ordered Cs0.25K0.75MgF3 in Cmcm / r²SCAN / formation energy -3.54 eV/atom
SrO in R3m / r²SCAN / formation energy -2.95 eV/atom [measured: SrO (NaCl type, Fm-3m): formation enthalpy = -592 kJ/mol (298 K)]